Calculated properties

Q: What does r²SCAN+U+rVV10 give for MoBr3 in P63/mcm?
A: The Mo–Br nearest-neighbor distance is 2.62 Å.

Task: estimate the r²SCAN result for Nb3VS6 in P6_322.
Answer: average frequency weighted by the Nb partial VDOS 224 cm^-1, average frequency weighted by the V partial VDOS 229 cm^-1 and average frequency weighted by the S partial VDOS 310 cm^-1